Computed values

Calculations on SnGeSi (Pmm2) (+1.5% uniaxial strain along [001]) with SCAN yield a density of states within about 0.4 eV of the Fermi level of 0.088 states/eV per atom, an energy relative to the unstrained cell of 1.478 meV/atom and a uniaxial stress, positive in tension of 1.161 GPa.
Calculations on Fe9PtPd2 (P4/mmm) (biaxially strained by -1% in the (001) plane) with GGA-PBEsol yield a density of states within about 0.4 eV of the Fermi level of 1.145 states/eV per atom, a spin polarisation near the Fermi level of -44.44 %, a largest spin moment on one atom of 2.683 μB, an energy relative to the unstrained cell of 0.749 meV/atom and a mean in-plane stress, positive in tension of -1.038 GPa.
Calculations on Zr4CN3 (Pmmm) (at 3 GPa) with GGA-PBEsol yield a density of states within about 0.4 eV of the Fermi level of 0.292 states/eV per atom.
Calculations on Co4Cu3 (P3m1) (+4.5% shear strain between [1-100] and [11-20]) with GGA-PBEsol yield a density of states within about 0.4 eV of the Fermi level of 0.805 states/eV per atom, a spin polarisation near the Fermi level of -49.62 %, a largest spin moment on one atom of 1.634 μB, an energy relative to the unstrained cell of 5.248 meV/atom and a shear stress of 3.648 GPa.
Calculations on TiTa2NbCo8 (R3m) (uniaxial [0001] strain of -1.6%) with r2SCAN+rVV10 yield a density of states within about 0.4 eV of the Fermi level of 1.097 states/eV per atom, a spin polarisation near the Fermi level of 0.40 % and a largest spin moment on one atom of 1.469 μB.
With r²SCAN, we obtain for ZrTaSi4 (P2) a density of states within about 0.4 eV of the Fermi level of 0.237 states/eV per atom.
With GGA-PBEsol, we obtain for Lu2CuGa8 (P4/mmm) a density of states within about 0.4 eV of the Fermi level of 0.358 states/eV per atom.
With GGA-PBE, we obtain for CoCu3Al8 (C2) a density of states within about 0.4 eV of the Fermi level of 0.392 states/eV per atom.
With GGA-PBEsol, we obtain for Si2CGe (P3m1) (-1.5% biaxial strain in the (0001) plane) a density of states within about 0.4 eV of the Fermi level of 0.217 states/eV per atom.
With GGA-PBEsol, we obtain for WRu3O8 (P2/m) (biaxially strained by +4.5% in the (001) plane, cell otherwise fixed) (remark: doubtful: the average over energy may be far from the value at the Fermi level itself, and can even change the other way) a density of states within about 0.4 eV of the Fermi level of 0.693 states/eV per atom.
Calculations on Hf2Ni3Si4 (Cmce) (biaxially strained by +1% in the (001) plane) with GGA-PBE yield a density of states within about 0.4 eV of the Fermi level of 0.413 states/eV per atom, an energy relative to the unstrained cell of 2.668 meV/atom and a mean in-plane stress, positive in tension of 3.064 GPa.
With GGA-PBEsol, we obtain for ordered Hf0.125Ti0.875N (P2/m) (biaxially strained by -0.5% in the (100) plane) a density of states within about 0.4 eV of the Fermi level of 0.392 states/eV per atom, an energy relative to the unstrained cell of 1.025 meV/atom and a mean in-plane stress, positive in tension of -3.181 GPa.
Calculations on Mo3NbS4Se4 (P3m1) with LDA (VWN) (remark: doubtful) yield a density of states within about 0.4 eV of the Fermi level of 0.211 states/eV per atom.
With GGA-PBEsol, we obtain for PdNi5GeSi5 (Pmm2) a density of states within about 0.4 eV of the Fermi level of 0.284 states/eV per atom.
Calculations on As (Cmce) with DFT-LDA yield a density of states within about 0.4 eV of the Fermi level of 0.129 states/eV per atom.
With r2SCAN+rVV10, we obtain for ordered CoGe0.25Si0.75 (P21) (uniaxial [010] strain of +1.2%) a density of states within about 0.4 eV of the Fermi level of 0.506 states/eV per atom.